Computed values

Ga2Se4Zr (space group P63/mmc) was studied in HSE, where its calculated band gap Eg equals 1.16 eV.
Within HSE, F6RbW (space group R-3) is found to have a calculated band gap Eg of 2.09 eV.
GaNaSe2 (space group I4/mcm) was studied in HSE, where its calculated band gap Eg equals 2.61 eV.
AuGa14InO24 (space group P1) was studied in r2SCANh, where its calculated band gap Eg equals 2.28 eV.